DFT results

Task: estimate the DFT-LDA result for the (001) surface of SiGe (Pmma) (22.2 Å film, hydrogen-capped).
Answer: CBM depth below vacuum 4.04 eV

Task: estimate the PBE+D3 result for the (100) surface of In2GaP3 (I-4m2) (6.1 Å film).
Answer: CBM depth below vacuum 4.58 eV

Q: What does optB88-vdW give for the (112̄0) Ga₂NP surface (P3m1) (t_film = 7.1 Å)?
A: The CBM depth below vacuum is 4.63 eV.

Q: What does DFT-LDA give for the (110) cubic potassium borohydride surface (F4̄3m) (t_film = 9.5 Å)?
A: The CBM depth below vacuum is 1.17 eV.

Q: What does DFT (PBEsol) give for a freestanding sheet of Pt₃Te₂Se₄?
A: The CBM depth below vacuum is 4.25 eV.

Q: What does r2SCAN+D3(BJ) give for the (110) surface of InN (F-43m) (7.1 Å film)?
A: The CBM depth below vacuum is 4.65 eV.
Experiment gives InN (P63mc) an electron affinity of 5.7 eV.

Q: What does HSE06@PBE give for the (010) surface plane of silver indium sulfide (AgInS₂) (Pna2₁) (t_film = 16.3 Å)?
A: The CBM depth below vacuum is 4.62 eV.

Q: What does HSE06@PBE give for a film, in (0001) orientation, of cadmium metastannate (CdSnO₃) (ca. 15 Å thick, in the ordered crystal's own setting, outermost Cd sites occupied by Mg)?
A: The CBM depth below vacuum is 4.05 eV.